Calculated properties

Within hybrid DFT (HSE06), As on Si's site next to vanadium (V, which isn't a vacancy) on Si's site in 4H-SiC (P63mc) (4H polytype, charge +1, spin 1/2, on the hexagonal site of Si and the quasi-cubic site of Si, about Cs symmetry, nucleus: V with 4 C at 1.94 to 2.02 Å, part of the defect and with the most spin) is found to have a net spin on the atom (in its Voronoi cell) of 1.012 electrons, a net s spin on the atom (in its PAW sphere) of 0.009 electrons and a net d spin on the atom (in its PAW sphere) of 0.985 electrons.
Within transition-state theory with Eckart tunneling on ωB97M-V//ωB97X-D3(BJ), the gas-phase ligand exchange Ni(tmeda)Cl2 + SiH(CH3)3 → NiH(tmeda)Cl + SiCl(CH3)3 (tmeda: tetramethylethylenediamine) (remark: not checked against measurements) is found to have a log10 of the rate constant in cm³ molecule⁻¹ s⁻¹ (100 °C, high-pressure limit) of -27.9, a log10 of the rate constant in cm³ molecule⁻¹ s⁻¹ (200 °C, high-pressure limit) of -25.4, a log10 of the rate constant in cm³ molecule⁻¹ s⁻¹ (300 °C, high-pressure limit) of -23.7 and a log10 of the rate constant in cm³ molecule⁻¹ s⁻¹ (400 °C, high-pressure limit) of -22.5.
A Ga atom (bonded to 5 O at 1.91 to 2.14 Å) in amorphous Ga2O3 (defect-free, quenched sample 5) was studied in DFT (r2SCAN) (remark: such values missed their lab check; a learned potential made the glass), where its quadrupole coupling C_Q of ⁷¹Ga equals 16.0 MHz and its field-gradient asymmetry η equals 0.60.
the reaction Ni(CO)₄* → Ni(CO)₃* + CO* on Si-terminated NiSi₂(111) precovered with 5.2 CH₃ per nm² (cell cross-section 1.15 nm^2) was studied in harmonic transition-state theory on r²SCAN+rVV10//rev-vdW-DF2 (remark: the same calculation in rev-vdW-DF2 missed its lab check on clean surfaces' barriers; any barrier to entering the layer is left out; may be too fast, as any rise to the separated fragments isn't counted), where its log10 of the reaction probability per collision from the gas (300 °C, if the layer doesn't block it) equals -4.8.
A Cr_Zn center in sphalerite (ZnS) was studied in DD-RSH-CAM (remark: this method missed its lab check on levels), where its zero phonon line (electron capture at charge +1) equals 3.10 eV, its relaxation energy (electron capture at charge +1) equals 0.52 eV, its mean phonon energy (electron capture at charge +1) equals 38 meV, its lower bound on the Huang Rhys factor (electron capture at charge +1) equals 13.8, its classical barrier to nonradiative capture (electron capture at charge +1) equals 3.23 eV and its emission peak if radiative (electron capture at charge +1) equals 2.59 eV.
Within B3LYP-D4/C-PCM, the ninth intermediate in the aqueous cleavage of the Si-N bond of Si(NH2)3-N(SiH3)2 (a cluster model of silicon nitride) by HF with H3PO4 (3 further explicit waters, etchant at 1 mol/L, its parts already together, associative path; at this point: adduct) is found to have a Si-N distance (bond to the leaving group) of 2.000 Å.
An O atom (bonded to 4 Zn; 3.76 Å from the defect) at interstitial H (charge -1; as H on metal; nearest metals Zn at 1.7 Å, Ga at 1.7 Å, Zn at 2.7 Å, Zn at 3.0 Å and Zn at 3.1 Å) in amorphous Ga-Zn oxide (Ga:Zn = 1:2) was studied in DFT (r2SCAN) (remark: such values missed their lab check; a learned potential made the glass; usually not the lowest form at this charge; the sign means little, as η is near 1), where its quadrupole coupling C_Q of ¹⁷O equals 1.33 MHz and its field-gradient asymmetry η equals 0.92.
Sr-Ti codoped zincblende AlN with 16.7% and 16.7% of the cations replaced, respectively (fully relaxed Al₃₂Sr₈Ti₈N₄₈ supercell, one special quasi-random structure) was studied in r²SCAN+rVV10 (remark: not checked against measurements), where its lattice constant a equals 4.587 Å.
Within DFT (r2SCAN), an O atom (bonded to 1 In and 3 Zn at 1.94 to 2.18 Å) in amorphous In-Zn oxide (In:Zn = 1:5) (defect-free, quenched sample 5) (remark: such values missed their lab check; a learned potential made the glass) is found to have a quadrupole coupling C_Q of ¹⁷O of 1.70 MHz and a field-gradient asymmetry η of 0.77.
Within hybrid DFT (HSE06), Si_C near the 4H-SiC(112̄0)/SiO₂ interface (4-fold Si-coordinated site in 4H-SiC, 0.5 Å away from interface 1) (remark: one site in one model; a metastable level; includes a wider rearrangement of the stack; involves a charge that breaks a bond of the interface's own; this method missed its lab check; includes rebonding) is found to have a vertical level above valence band of 4H-SiC (charge +2 to +1) of 1.82 eV, a relaxation energy after the vertical transition (charge +2 to +1) of 0.93 eV, a vertical level above valence band of 4H-SiC (charge +1 to +2) of -0.12 eV, a relaxation energy after the vertical transition (charge +1 to +2) of 1.00 eV and a mass-weighted displacement ΔQ between the charge states (+2/+1) of 14.0 amu^½ Å.
gaseous Mg(OEt) (name: ethoxomagnesium) was studied in binary-encounter-Bethe (BEB) theory on G0W0 levels//ωB97X-D3(BJ) (remark: not checked against measurements), where its total electron-impact ionization cross section at 8 eV equals 0.101 Å², its total electron-impact ionization cross section at 10 eV equals 0.744 Å², its total electron-impact ionization cross section at 12 eV equals 1.62 Å², its total electron-impact ionization cross section at 15 eV equals 3.06 Å², its total electron-impact ionization cross section at 20 eV equals 5.58 Å² and its total electron-impact ionization cross section at 30 eV equals 8.81 Å².
A Ga atom (neighbours O at 1.84, 1.88 and 1.92 Å; H at 1.55 Å; nearest metal In at 3.02 Å; 1.55 Å from the defect) at interstitial H (charge -1; as H on metal; nearest metals Ga at 1.5 Å, In at 2.3 Å, Ga at 3.2 Å, In at 3.3 Å and Ga at 3.3 Å) in amorphous In-Ga oxide (In:Ga = 1:1) was studied in DFT (r2SCAN) (remark: such values missed their lab check; a learned potential made the glass; usually not the lowest form at this charge), where its quadrupole coupling C_Q of ⁷¹Ga equals -29.4 MHz and its field-gradient asymmetry η equals 0.58.
Within rev-vdW-DF2//r²SCAN+rVV10, the etch step *ZnF + HCl(g) → *ZnF-Cl + H (on 1 F), where Cl is shared with Zn (HCl splitting its H-Cl bond) on fluorinated wurtzite ZnO(0001) with 5.6 bridging F per nm² (before the step the site Zn has bonds of 1.93, 1.93 and 1.94 (to O) and 2.07 Å (to F), 1.08 nm² slab cell) (remark: not checked against measurements; other bonds change too; the polar slab has an unscreened field) is found to have an energy of the same dissociation (from the separated reactants to its lowest product found, which may be bonded otherwise than in the equation) of -1.23 eV.
atomic Ir adsorbed on Si-terminated IrSi(011) (axes b < a < c) precovered with 5.1 F per nm² (1.57 nm² cell) was studied in optB88-vdW//rev-vdW-DF2 (remark: the same calculation in rev-vdW-DF2 missed its lab check on clean surfaces; the surface itself rearranges), where its formation energy (against Ir(s)) equals 1.13 eV and its change in adsorption energy from the clean surface (positive if weaker) equals 0.03 eV.
Within LAK on r²SCAN geometries, bulk BP (F-43m) in which Si substitutes for 3.12% of the P (N_Si = 1.3×10²¹ cm⁻³) (neutral dopants on a regular lattice, r2SCAN cell of the dopant-free crystal, SOC off) (remark: not checked against measurements) is found to have a Fermi level below the valence band edge (undoped host with as many holes in rigid bands) of 0.360 eV and a density of states at the Fermi level (undoped host with as many holes in rigid bands) of 5.9e+21 per eV per cm³.
Within DFT (r2SCAN), an O atom (bonded to 3 In and 1 Zn; 3.13 Å from the defect) at an O vacancy with one H 4.1 Å away (charge -1; as H on metal; the missing O was bonded to 2 In and 2 Zn; the metals nearest to the vacant site are Zn at 1.6 Å, In at 1.8 Å, In at 2.5 Å, In at 3.1 Å and Zn at 3.3 Å) in amorphous oxide of In and Zn in the atomic ratio 1:1 (remark: such values missed their lab check; a learned potential made the glass; metals trap two of the electrons, and in HSE06 such forms are almost never as stable as charge +1) is found to have a quadrupole coupling C_Q of ¹⁷O of -3.94 MHz and a field-gradient asymmetry η of 0.80.
Ru(PF₃)₅ on O-precovered Ru(0001) (5.0 O/nm²) (cell cross-section 1.59 nm^2) was studied in r²SCAN+rVV10//rev-vdW-DF2 (remark: the same calculation in rev-vdW-DF2 missed its lab check on clean surfaces), where its adsorption energy (negative if bound) equals -0.97 eV and its change in adsorption energy from the clean surface (positive if weaker) equals -0.19 eV.
the intermediate in the aqueous cleavage of the Ge-Ge bond of Ge(OH)F2-GeH3 (a cluster model of germanium) by HF (3 further explicit waters, etchant at 1 mol/L, associative path; at this point: adduct) was studied in ωB97M-V/SMD//B3LYP-D4, where its Ge-Ge Wiberg bond order (bond to the leaving group) equals 0.91, its intrinsic atomic orbital charge on the central Ge equals 1.44 e and its intrinsic atomic orbital charge on the leaving Ge equals 0.29 e.
Within DFT (r2SCAN), diffusion of the interstitial F along the Σ3 (112)[1-10] symmetric tilt grain boundary in L12 Al3Sc (remark: not checked against measurements) is found to have a migration barrier (along [1-10]) of 0.72 eV, a migration barrier (along [11-1]) of 1.28 eV, a migration barrier in the easiest direction minus the bulk's of 0.13 eV and a migration barrier in the easiest direction minus the bulk's, plus the segregation energy of -0.99 eV.
the gas-phase insertion Ti(CH3)Cl3 + SiCl2 → Ti(SiCl3)(CH3)Cl2 was studied in r²SCAN-D4 on a saddle from the learned potential OrbMol-v2 (remark: not checked against measurements; DFT didn't confirm this saddle), where its transition-state electronic energy relative to the separated reactants (singlet path) equals -26.8 kJ/mol.
Within r²SCAN+rVV10, an MFM capacitor at 0 V (ferroelectric: Pca21 Hf₀.₅Zr₀.₅O₂ (111), both electrodes: Pt (111)) (6 cation planes thick, ordered alloy, fcc Pt strained to fit the film, abrupt single-domain model, polarization counted from cubic fluorite, with 1/2 O removed and 1/2 N added for each outermost cation at its top interface) (remark: not checked against measurements; an electrode reconstructed; an energy is sensitive to the k-mesh) is found to have an energy difference between the polarities (polarized up minus down) of 0.08 J/m².
Within r²SCAN on r²SCAN+rVV10 geometries, a surface Mo atom (bonded to O and 10 Mo, and to O of the adsorbate; 1.0 Å below the adsorbate-free surface's top heavy atom) beside reacted Hf(MeCp)2Me(OMe) (split into C13H17HfO (on Mo and O) and CH3 (on Mo)) on Mo(110), with half a layer of O in threefold hollows (2×1) (coverage 0.55 per nm²) (remark: other products may be lower) is found to have a Bader charge of Mo (ground state) of 0.53 e and a Bader charge of Mo (with the core hole, counting its charge) of 0.09 e.
Within hybrid DFT (HSE06), the (V_Te + V_Te) complex in zinc-blende CdTe (F4̄3m) (ground-state structure at each charge state q) (remark: not checked against measurements) is found to have a transition level above valence band (+2/0) of 1.13 eV, a pressure coefficient of the transition level's height above the valence band (+2/0) of -182 meV/GPa and a pressure coefficient of the transition level's depth below the conduction band (+2/0) of 268 meV/GPa.
The (Zr_Al + V_Al) complex in wurtzite AlN (charge -1, spin 1/2, about C1 symmetry, nucleus: Al with 4 N at 1.86 to 1.89 Å, 1.89 Å from the atom with the most spin) was studied in r²SCAN on HSE06 geometries (remark: the sign means little, as η is near 1), where its quadrupole coupling eQVzz/h of ²⁷Al equals -4.15 MHz.